{"formula": "F₃₀O₆Te₇", "sg": "#148", "xc": "r2SCAN+rVV10", "mean atomic volume [A^3/atom]": 13.2}